Computed values

PET-MAD-S 1.6 (machine-learned potential) predicts that ThPb in Pm$\bar{3}$m has an E − E(I41/amd) of 36.27 meV per atom.

DFT (PBEsol) gives MgSc2S4 in Fd-3m (started as I-42d) an E − E(I41/amd) of 0.01 meV per atom.

DFT (PBE) predicts that NaLaS2 in I41/amd (started as Fdd2) (remark: doubtful: it includes the strain energy of another functional's geometry) has an E − E(I41/amd) of 0.04 meV per atom.

LAK gives H$_2$O in P4$_2$nm (remark: doubtful: it includes the strain energy of another functional's geometry) an E − E(I41/amd) of 4.74 meV per atom.